1. anatase TiO2, Co(Ti), charge +2, spin 3/2, about C1 symmetry, nucleus: Co with 6 O at 1.76 to 1.93 Å, part of the defect and with the most spin: PBEsol on HSE06 geometries (remark: transition-metal guests' couplings missed their lab check; a lower, rearranged state exists; another electronic state than HSE06's; the orbital term is left out, and may be large) A_iso(⁵⁹Co) -74.5 MHz, ⁵⁹Co dipolar hyperfine term A_dip (A∥ = A_iso + 2A_dip) -21.3 MHz
2. corundum (Al2O3), C(O)-Cl(O), charge 0, spin 1/2, about C1 symmetry, nucleus: Al with 3 O at 1.76 to 1.87 Å, 1 C at 1.97 Å and 1 Cl at 2.19 Å, 1.97 Å from the atom with the most spin: PBEsol on HSE06 geometries (remark: the isotropic part lacks core polarization) ²⁷Al isotropic hyperfine coupling constant 37.6 MHz, ²⁷Al anisotropic hyperfine constant b (A∥ = a + 2b) 4.71 MHz
3. the reactant complex of the gas-phase ligand exchange BHBr2 + AlH3 → BH2Br + AlH2Br, singlet: ωB97X-D3(BJ) entropy relative to the separated reactants at 298 K and 1 bar -151.2 J/(mol K), B–Al bond length (additional bond between the reactants) 2.19 Å, bond order (Mayer) of the additional B···Al bonding interaction between the reactants 0.40, H–Al bond length (additional bond between the reactants) 1.76 Å, bond order (Mayer) of the additional H···Al bonding interaction between the reactants 0.40, Hirshfeld fragment charge (first reactant) -0.22 e
4. BN, boron recoil atom, hexagonal BN structure, atom with 3 N neighbours, 192 atoms at 0 K, lattice from r2SCAN+rVV10, recoil direction [0.82 0.18 -1 0.92] (69° from a bond), passing 0.7 Å from the B atom 4.3 Å along the path, one run with a 35.7 eV recoil: RPBE on r2SCAN geometries (remark: not checked against measurements; run without spin, though a magnetic state lies lower) stored energy E_stored of the displacement damage after structural relaxation 14.96 eV
5. O adsorbed on free-standing single-layer SnO: dielectric-dependent range-separated hybrid r2SCAN (remark: the adatom has sunk in, nearly as a split interstitial; such values missed their lab check) charge-state transition level (2+/0) referenced to the VBM 1.41 eV, charge-state transition level (2+/0) under the CBM 4.21 eV, vacuum-aligned ε(+2/0) -5.65 eV
6. monoclinic B4C (Cm), P(i): DFT (r2SCAN) shortest P–B bond length, q = +1 1.83 Å
7. amorphous In-Ga mixed oxide with a molar In-to-Ga ratio of 1:2, O atom (bonded to 1 In and 2 Ga; 2.70 Å from the defect) at interstitial H (charge -1; as H on metal; nearest metals In at 1.8 Å, Ga at 2.3 Å, Ga at 2.5 Å, In at 3.0 Å and In at 3.1 Å): LAK on r2SCAN geometries (remark: such values missed their lab check; a learned potential made the glass; usually not the lowest form at this charge) nuclear quadrupole coupling constant C_Q of ¹⁷O 5.19 MHz
8. a-Ga2O3, Ga atom (bonded to 5 O at 1.87 to 1.97 Å), pristine structure from quench run 7: DFT (r2SCAN) (remark: such values missed their lab check; a learned potential made the glass; the sign means little, as η is near 1) ⁷¹Ga quadrupole coupling constant (C_Q) 12.8 MHz, electric field gradient asymmetry parameter 0.95
9. an adlayer of EtCp on Al-terminated Ni2Al3(10-11), 1.21 nm² cell: RPBE//rev-vdW-DF2 (remark: not checked against measurements) adlayer formation energy per adsorbate at 0.8/nm², with gaseous CH4 and H2 as reference states 7.31 eV, adlayer formation energy per adsorbate at 1.7/nm², with gaseous CH4 and H2 as reference states 7.59 eV, adlayer formation energy per adsorbate at 2.5/nm², with gaseous CH4 and H2 as reference states 7.82 eV, adlayer formation energy per adsorbate at 3.3/nm², with gaseous CH4 and H2 as reference states 8.05 eV, adlayer formation energy per adsorbate at 4.1/nm², with gaseous CH4 and H2 as reference states 8.27 eV
10. bare β-Si3N4(0001), reaction Ti(NMe2)4 → Ti(NMe2)3* + NMe2* (dissociative adsorption), periodic cell with a 1.50 nm² cross section: HSE06-D3(BJ)//r2SCAN+rVV10 (remark: r2SCAN+rVV10 missed its lab check on barriers; a lower path may exist) ΔE‡ relative to the adsorbed reactants 0.92 eV, E(TS) − E(separated reactants) -5.29 eV
11. tetragonal BaTiO3 (P4mm), interstitial Mn: r2SCAN with HSE06 band edges (remark: the perfect host is probably unstable at 0 K; a lower state may be missing; less sure for a partly filled d or f shell; the host's gap is unsure) charge-state transition level (3+/2+) referenced to the VBM 2.76 eV, charge-state transition level (3+/2+) under the CBM 0.54 eV
12. amorphous Ga-Zn mixed oxide with a molar Ga-to-Zn ratio of 2:1, Ga atom (bonded to 5 O; 2.54 Å from the defect) at interstitial H (charge -1; as a hydroxyl; nearest metals Zn at 2.2 Å, Zn at 2.5 Å, Ga at 2.5 Å, Ga at 2.7 Å and Ga at 2.7 Å): LAK on r2SCAN geometries (remark: such values missed their lab check; a learned potential made the glass; the structure isn't a minimum in HSE06; metals trap two of the electrons; includes a lasting rearrangement of the glass) ⁷¹Ga quadrupole coupling constant (C_Q) 13.6 MHz
13. the gas-phase protolysis Ru(NH2)2Cl2 + NH3 → Ru(NH2)3Cl + HCl: ωB97X-D3(BJ) reaction entropy change ΔS at 298 K and a pressure of 1 bar -14.9 J/(mol K), zero-point energy correction to the reaction enthalpy -8.7 kJ/mol
14. polar orthorhombic (Pca21) HfO2 with Y on 6.25% of the cation sites and Ta on 6.25% of the cation sites, in-plane lattice fixed to the polar phase's (001) plane at 0% biaxial strain, most stable orientation of this phase, one Hf28Y2Ta2O64 special quasirandom structure: r2SCAN+rVV10 CN_eff(O) 3.4, mean bond length around O 2.129 Å
15. Al substituting for Ta at the (10-11) twin boundary in WC-type TaN, substituting on the most open Ta site, one solute atom per 0.90 nm²: DFT (r2SCAN) (remark: not checked against measurements) segregation energy relative to a substitutional site in bulk TaN (negative = favorable segregation) -1.04 eV
16. hexagonal WC (P-6m2), Rh(W): DFT (r2SCAN) Bader charge on Rh 0.30 e, μ(Rh) 0 μ_B, defect relaxation volume -0.8 Å³, minimum Rh-C distance 2.23 Å, minimum Rh-W distance 2.83 Å
17. amorphous indium gallium zinc oxide with an atomic ratio of In:Ga:Zn = 4:1:1, In atom (bonded to 5 O; 3.35 Å from the defect) at interstitial H (charge +1; as a hydroxyl; nearest metals Ga at 2.6 Å, In at 2.6 Å, In at 2.8 Å, In at 3.0 Å and In at 3.3 Å): DFT (r2SCAN) (remark: not checked against measurements; a learned potential made the glass; the structure isn't a minimum in HSE06; includes a lasting rearrangement of the glass; without the cell's charged background, about 0.2 eV higher per unit of positive charge; with the core hole its sign may differ) initial-state In 1s core-level binding energy shift relative to the In average in the defect-free film 0.33 eV, In 1s BE shift (initial state only, same atom, defective minus pristine) 0.29 eV
18. amorphous indium gallium zinc oxide with an atomic ratio of In:Ga:Zn = 1:4:1, O atom (bonded to 2 Ga and 1 Zn; 3.18 Å from the defect) at an O vacancy holding two H (charge +2; as one H on metal and a hydroxyl; the missing O was bonded to 3 Ga; nearest metals Ga at 1.5 Å, Zn at 2.9 Å, Ga at 3.0 Å, Ga at 3.0 Å and Ga at 3.0 Å): DFT (r2SCAN) (remark: such values missed their lab check; a learned potential made the glass; includes a lasting rearrangement of the glass) nuclear quadrupole coupling constant C_Q of ¹⁷O 5.20 MHz, electric field gradient asymmetry parameter 0.53
19. bilayer In2S3 in the α-In2Se3 structure with oppositely polarized layers (tetrahedral sides inward, AcBbA BcCaB stacking), under a normal load of 8 GPa, stacking sequence read from the bottom, uppercase = anion: rev-vdW-DF2 (remark: not checked against measurements; a layer's own planes slip at some shifts, so it may keep its form only by symmetry) van der Waals gap (distance between facing atomic planes) 2.316 Å, potential step (top vacuum minus bottom vacuum) 46.1 mV, interlayer shear frequency ωS in the rigid-layer model 33.8 cm-1, interlayer breathing mode frequency in the rigid-layer approximation 55.6 cm-1, V_top − V_bottom (mean electrostatic potential at each layer's atoms) 55.0 mV
20. 2H-phase MoS2 (P63/mmc) with 3.12% Nb-for-Mo substitution (dopant concentration 5.8×10²⁰ cm⁻³), bulk layered compound, periodic impurities in the neutral charge state, lattice vectors from r2SCAN+rVV10 before doping, SOC off: HSE06 on r2SCAN+rVV10 geometries (remark: not checked against measurements) Fermi energy below the valence band edge for jellium doping of the pure host to the same hole density 0.356 eV
21. diamond cubic Si, Pt(Si)-Li(i), charge -1, spin 1, about Cs symmetry, nucleus: Si with 4 Si at 2.36 Å, 5.96 Å from the atom with the most spin, mean of 4 alike: DD-PBE0 on HSE06 geometries (remark: the ground state is unsure; sensitive to the k-mesh) Voronoi spin population of the atom 0.030 electrons
22. zinc-blende GaSb, H(i)-H(i), charge 0, C1 but nearly Cs symmetry, atom: the other of the defect's two H, with 1 H as neighbours: DFT (r2SCAN) maximum eigenvalue of the atom's 3×3 on-site Hessian block (all other atoms frozen) 32.1 eV/Å², self-force constant along the middle principal axis with the rest of the lattice frozen 0.79 eV/Å², self-force constant along the softest principal axis with the rest of the lattice frozen 0.58 eV/Å², harmonic zero-point energy difference (H minus D) 52 meV
23. 2H-AlN, Al(N), net spin moment: 2 μB for charge 0, 1 μB for charge -1: hybrid DFT (HSE06) (remark: such energies were too low in their lab check) vertical optical emission energy, conduction band to defect, charge 0 before capture 0.91 eV, vertical optical transition energy for electron ionization at q = -1 2.26 eV, vertical emission energy for radiative hole capture at charge state -1 3.33 eV, vertical optical ionization energy, hole to the valence band, initial charge state 0 4.69 eV
24. antiferrodistortive SrTiO3, Cr(Ti), charge -1, spin 3/2, about C1 symmetry, nucleus: Ti with 6 O at 1.91 to 2.02 Å, 3.88 Å from the atom with the most spin, mean of 3 alike: hybrid DFT (HSE06) (remark: not checked against measurements; some of the distortion may be the host's own; its structure isn't quite that of the measured centre) e²qQ/h of ⁴⁷Ti -6.94 MHz, asymmetry parameter η 0.61
25. the aqueous cleavage of the Si-Si bond of Si(SiH3)F2-SiH3 (a cluster model of silicon) by OH⁻, 1 further explicit water, etchant at 1 mol/L, associative path: ωB97M-V/SMD//B3LYP-D4 (remark: this method missed its lab check; with so few waters the separated reactants lie too high, so the etchant seems too reactive) electronic energy of the entrance-channel complex relative to the separated-reactant asymptote -13.2 kJ/mol, electronic energy of the intermediate adduct with respect to the isolated reactants -140.7 kJ/mol, ΔEel of the second saddle point vs. separated reactants, Si-Si breaks and H transfer -93.8 kJ/mol, product complex (PC) electronic energy relative to infinitely separated reactants -253.7 kJ/mol
26. cristobalite-like GeSe2 (I-42d), interstitial Ti: hybrid DFT (HSE06) shortest Ti–Se bond length, q = +3 2.55 Å, shortest Ti–Se bond length, q = +2 2.58 Å, shortest Ti–Se bond length, q = 0 2.57 Å, shortest Ti–Se bond length, q = -1 2.47 Å, shortest Ti–Se bond length, q = -3 2.46 Å
27. Ge diffusion along the Σ11 (113)[1-10] symmetric tilt grain boundary in fcc Ir: DFT (PBEsol) (remark: the same calculation in r2SCAN missed its lab check) energy change on segregation from the lowest-energy site in bulk Ir (negative if energetically favourable) -0.58 eV
28. rhombohedral perovskite LaAlO3, Ga(Al): r2SCAN with HSE06 band edges only stable charge state 0.00 e
29. wurtzite GaN, Mn(Ga)-V(N), total magnetic moment 4 μB for q = +1 and 5 μB for q = 0, metastable configuration at q = +1: DD-r2SCAN (remark: from an extrapolated curve; such barriers missed their lab check, and real ones can be far lower) classical h⁺ capture barrier (CCD curve crossing, q_initial = 0) 0.12 eV
30. cubic Sc2O3 (Ia-3), Co on Sc's site, on the 8a site with 6 O neighbours at a mean 2.12 Å: hybrid DFT (HSE06) (remark: this method missed its lab check on levels) emission FWHM at room temperature for electron capture in charge state 0 0.65 eV
31. zircon-type HfSiO4, F(O)-La(Hf), global-minimum configuration found for each charge state: DD-r2SCAN (remark: the supercell may bias an open shell's anisotropy; not checked against measurements) change in formation energy per unit tensile biaxial strain in the (001) plane for charge state +1 with the Fermi level at the valence band maximum -312 meV/%, rate of change of the formation energy with uniaxial-stress tensile strain along [100], q = +1, Fermi energy at the valence band edge, lowest value over orientations -169 meV/%, formation energy change per unit tensile strain under [100] uniaxial stress, highest value over orientations, q = +1, EF at the valence band maximum -127 meV/%
32. electron-induced loss of a singly charged chlorine cation from gas-phase MoF2Cl4 leaving neutral MoF2Cl3 and 2 free electrons: CCSD(T)//ωB97X-D3(BJ) (remark: not checked against measurements; some of this molecule's thresholds have a large triples correction) thermochemical threshold at 0 K 14.36 eV